Simulation summary

r²SCAN+rVV10 gives ordered Hf₀.₂₅Zr₀.₇₅C (Pm3̄m) (remark: doubtful: it includes the strain energy of another functional's geometry) an enthalpy of mixing ΔH_mix from the Fm3̄m end members HfC and ZrC of 4.456 meV per atom.